DFT results

Au7LuCa2P3 [I-4m2] was studied in SG4, where its E_form equals -0.55 eV/atom.